Computed values

sapphire (Al<sub>2</sub>O<sub>3</sub>), hafnium-lanthanum pair (HfAl–LaAl), charge 0, spin 1/2, about C3 symmetry, nucleus: O with 2 Al at 1.83 to 1.84 Å, 1 Hf at 2.11 Å and 1 La at 2.48 Å, 2.11 Å from the atom with the most spin, mean of 3 alike by HSE06 hybrid DFT → ¹⁷O hyperfine coupling (A<sub>xx</sub> + A<sub>yy</sub> + A<sub>zz</sub>)/3 -1.90 MHz, uniaxial hyperfine constant b of the oxygen-17 nucleus (A∥ = a + 2b) -3.62 MHz, ¹⁷O quadrupolar coupling constant C<sub>Q</sub> -3.55 MHz, η 0.46, N↑ − N↓ in the atom's Voronoi cell 0.050 electrons, site-projected net spin of p character (PAW sphere) 0.008 electrons